Computed values

With HSE06 hybrid DFT, we obtain for Ga2Se2Te in I41md (+0.5% biaxial strain in the (100) plane) (remark: doubtful) a mean electron mass of 0.19 electron masses.
Calculations on Sn₂Ga₃PdCa₃ in P-62m with mBEEF yield a calculated band gap of 0.00 eV.